{"compound": "cubic diamond (C)", "system": "Sn_C–N_C pair, defect charge of -1", "method": "DFT (r2SCAN)", "remark": "such values missed their lab check; one k-point can split like atoms by about 0.3 eV", "initial-state C 1s BE shift vs. the perfect crystal (avg. of 2 atoms, 1.8 Å from defect center) [eV]": -0.22, "C 1s binding energy shift relative to defect-free bulk in the initial-state approximation (single atom 2.1 Å from the defect centre) [eV]": -3.31, "C 1s binding energy shift relative to defect-free bulk in the initial-state approximation (single atom 2.2 Å from the defect centre) [eV]": -2.43, "carbon 1s initial-state chemical shift in binding energy, referenced to the perfect lattice and averaged over the 2 atoms in the lower-valued of 2 distinct sets lying 2.5 Å from the centre of the defect [eV]": -2.17, "initial-state C 1s core-level binding energy shift relative to the pristine crystal, averaged over 2 atoms at 2.5 Å from the defect center (higher value of 2 inequivalent site types at that distance) [eV]": -0.90, "initial-state C 1s BE shift vs. the perfect crystal (avg. of 2 atoms, 2.8 Å from defect center) [eV]": -1.09}